Simulation summary

Ca2Zn6Si3 (P31m), neutral missing Ca atom, 33-atom cell, from the pure elements / GGA-PBEsol / formation energy 3.04 eV
MgY3Sc3Se8 (R-3m), neutral missing Sc atom, 30-atom cell, from the pure elements / r²SCAN / formation energy 1.39 eV